Si: the Si(001) surface with 1 C, 3 O and 2 H added, structure 8f51b5 was studied in PBEsol, where its energy from the start equals -4.87 eV.